Calculated properties

We ran RPBE on the C54-TiSi$_{2}$(001)/F (3.4 nm⁻²)/C54-TiSi$_{2}$(001) junction (bottom first and top last, parallel alignment of close-packed rows, a-axis shortest, c-axis longest) (remark: the same calculation in r2SCAN missed its lab check; an idealized interface; the parted faces rebuild) and found that its lowest work of separation over all cuts is 1.51 J m-2.
We ran r2SCAN+rVV10 on a short-circuited Pt(001)/BaTiO$_{3}$(001)/Pt(001) capacitor with a tetragonal P4mm film (16 cation planes thick, ending in TiO2 below and BaO above, fcc Pt strained to fit the film, abrupt single-domain model, polarized toward the top interface, at the interface that the polarization points toward) (remark: not checked against measurements) and found that its areal density of Ba(film)–Pt(electrode) contacts is 31.8 per nm², its shortest contact distance between film Ba and electrode Pt atoms is 3.18 Å and its mean contact distance d(Ba_film–Pt_electrode) is 3.99 Å.
We ran PBEsol ΔSCF on r2SCAN+rVV10 geometries on a C atom (in C2H5Cl3Mo; bonded to 3 H and C) of the adsorbed product of the step O-MoCl4* + BEt3 → O-MoEtCl3* + BEt2Cl (earlier: MoCl5 binds at O-H and loses Cl as HCl) on α-cristobalite SiO2(101) with 4.9 single silanols per nm² (coverage 0.61 per nm²) (remark: its lab check passed, but had no case like this; the product may have lower forms) and found that its C 1s core ionization energy (relative to the vacuum level of the surface with no adsorbate, calibrated using one experimental peak) is 290.45 eV.
When the model's only Ge atom bonded to three O and one H in the amorphous GeO2 in a stack of GeO$_{2}$/Ge(111) stack is calculated with PBEsol on HSE06 geometries (remark: atoms' shifts narrowly missed their lab check; one small model of the interface; includes this model's interface dipole), the initial-state Ge 2p binding-energy shift (relative to the mean line inside the Ge) is -0.09 eV.
We ran RPBE on rescaled r2SCAN geometries on an unsupported (100) film with a thickness of 0.24 nm, made of Al1 Pt1 (P2$_{1}$3) (2-atomic-layer slab, Al/Pt termination on both sides, each cleaved 0.92 Å above the next Al/Pt layer, in-plane current along the less conductive <100> direction at 300 K) (remark: not checked against measurements) and found that its ballistic Landauer conductance per width is 4.01 G₀/nm, its Sharvin conductance per unit area is 1.26 ×10¹⁵ S/m², its ballistic G/A as a fraction of the bulk value is 5.42 and its conductivity ratio σ/σ$_{bulk}$ assuming equal, constant relaxation times is 10.5.
When gaseous HfEt (name: ethylhafnium) is calculated with PBE0-D3(BJ)//ωB97X-D3(BJ) (remark: not checked against measurements), the VIE is 6.25 eV and the first adiabatic ionization energy (cation relaxes to a rearranged structure) is 6.19 eV.
When the reaction Ru(acac)2(CO)2(g) + 18 O3(g) → Ru(s) + 12 CO2(g) + 7 H2(g) + 18 O2(g) (acac: acetylacetonate) is calculated with r2SCAN+rVV10//rev-vdW-DF2 (remark: this method missed its lab check, putting depositions too far uphill), the ΔE$_{el}$ for the reaction is -65.50 eV, the free energy change of the reaction at 200 °C, 1 bar of each gas is -78.06 eV, the free energy change of the reaction at 300 °C, 1 bar of each gas is -80.45 eV and the free energy change of the reaction at 400 °C, 1 bar of each gas is -82.82 eV.
We ran r2SCAN+rVV10 on H$_{2}$O adsorbed on fluorinated bixbyite In$_{2}$O$_{3}$(111) with 10.1 F per nm² (molecular adsorption, coverage 0.56 nm⁻²) (remark: one of several forms of this termination; a bond of the surface opens) and found that its deformation energy of the surface is 0.46 eV, its adsorbate preparation energy is 0.05 eV, its interaction energy between the deformed adsorbate and the deformed surface is -1.93 eV, its nonlocal dispersion contribution to the adsorption energy is -0.15 eV, its ΔZPE_ads is 0.12 eV and its top harmonic vibrational wavenumber of the adsorbate is 3791 cm-1.
When SiMe3Cl adsorbed on bare monoclinic WO3(001) (molecular adsorption, coverage 0.92 nm⁻²) is calculated with rev-vdW-DF2//r2SCAN+rVV10 (remark: not checked against measurements), the adsorption energy, defined as E(adsorbate/surface) − E(surface) − E(free adsorbate) is -0.62 eV.
We ran hybrid DFT (HSE06) on magnesium at the zirconium position in monoclinic ZrO$_{2}$ (P2$_{1}$/c) (in the q = -2 charge state) and found that its smallest eigenvalue of the on-site force-constant matrix of Mg is 6.1 eV/Å², its intermediate principal value of the onsite force-constant tensor Φ$_{ii}$ of the magnesium atom is 7.2 eV/Å² and its largest eigenvalue of the on-site force-constant matrix of Mg is 9.0 eV/Å².
When a tin vacancy defect adjacent to fluorine at the oxygen position in tetragonal rutile SnO$_{2}$ (charge -2, spin 1/2, about C1 symmetry, nucleus: O with 3 Sn at 2.07 to 2.08 Å, 2.63 Å from the atom with the most spin) is calculated with PBEsol on HSE06 geometries, the ¹⁷O isotropic hyperfine coupling constant is -8.11 MHz, the anisotropic part b of the ¹⁷O hyperfine interaction (A∥ = a$_{iso}$ + 2b) is -16.5 MHz, the oxygen-17 quadrupole coupling constant (QCC) is 5.00 MHz and the net unpaired spin inside the atomic Voronoi polyhedron is 0.101 electrons.
When a vacuum-separated HfO$_{2}$ (100) slab containing 8 cation planes and constructed from the tetragonal structure (space group P42/nmc) (hkl in the 3.6 × 3.6 × 5.2 Å cell setting, 1 H$_{2}$O/37 Å² adsorbed on each face) is calculated with r2SCAN+rVV10 (remark: not checked against measurements; it may have no barrier to the lower form; only metastable), the energy measured from the monoclinic (P21/c) bulk and a reservoir of free H$_{2}$O at 0 K is 397.9 meV per cation and the excess energy over the most stable geometry identified for the same slab is 25 meV per cation.
When randomly placed Ni atoms on Si sites in NiSi (Pnma) (6.2 per 100 lattice sites, or 12% of the Si sites) is calculated with DFT-PBEsol (remark: many defects may have changed form on relaxing; a cell changed shape, which a film might not allow; not fully relaxed), the minimum Si–Si nearest-neighbor distance is 2.38 Å, the closest Si···Ni contact is 2.13 Å and the minimum Ni–Ni nearest-neighbor distance is 2.25 Å.
We ran ωB97M-V/C-PCM//B3LYP-D4 on the aqueous cleavage of the Si-Si bond of SiH(OH)-SiH2 in the ring SiH(OH)(SiH2)3 (a cluster model of amorphous silicon) by HF (3 further explicit waters, etchant at 1 mol/L, associative path) (remark: this method missed its lab check) and found that its ΔG‡(25 °C, largest rise from reactants or any earlier minimum) is 61.0 kJ mol⁻¹ and its log10 of the reaction rate per bond in 1/s from the Eyring equation at 25 °C with 1 M etchant is 2.1.
We ran DFT (r2SCAN) on an O atom (bonded to 1 Ga and 2 Zn; 3.59 Å from the defect) at interstitial H (charge +1; as a hydroxyl; nearest metals Zn at 2.4 Å, Ga at 2.6 Å, Ga at 2.6 Å, Zn at 2.8 Å and Zn at 2.8 Å) in amorphous gallium zinc oxide with an atomic Ga:Zn ratio of 5:1 (remark: such values missed their lab check; a learned potential made the glass) and found that its ¹⁷O quadrupolar coupling constant C_Q is 6.28 MHz and its quadrupolar asymmetry is 0.02.
When the aqueous half-reaction [Ru(NH3)3(H2O)3]³⁺ + e⁻ ⇌ [Ru(NH3)3(H2O)3]²⁺ is calculated with ωB97M-V/SMD//B3LYP-D4 with 12 explicit outer waters (remark: the method's mean absolute error on like measurements is 0.19 V), the E° vs SHE is 0.28 V.